{"compound": "bixbyite In2O3", "space_group": "Ia-3", "system": "Sn on In's site next to Zn on In's site, charge +1, spin 1/2, on the In site with 6 O at a mean 2.19 Å and the In site with 6 O at a mean 2.19 Å, about C1 symmetry, nucleus: In with 6 O at 2.12 to 2.26 Å, 2.26 Å from the atom with the most spin", "method": "hybrid DFT (HSE06)", "remark": "a lower, rearranged state exists; the isotropic part lacks core polarization", "principal ¹¹⁵In hyperfine coupling constant of smallest magnitude [MHz]": -56.0, "¹¹⁵In A-tensor principal component (middle in magnitude) [MHz]": -58.2, "largest-magnitude principal value of the ¹¹⁵In hyperfine tensor [MHz]": -63.9}
{"compound": "ZB indium phosphide", "system": "indium antisite on the phosphorus site, charge +3, spin 1/2, about Cs symmetry, nucleus: In with 4 P at 2.54 to 2.58 Å, 6.51 Å from the atom with the most spin, mean of 2 alike", "method": "hybrid DFT (HSE06)", "remark": "this charge is never the stable one; the isotropic part lacks core polarization", "principal ¹¹⁵In hyperfine coupling constant of smallest magnitude [MHz]": 15.8, "¹¹⁵In A-tensor principal component (middle in magnitude) [MHz]": 16.1, "largest-magnitude principal value of the ¹¹⁵In hyperfine tensor [MHz]": 23.4}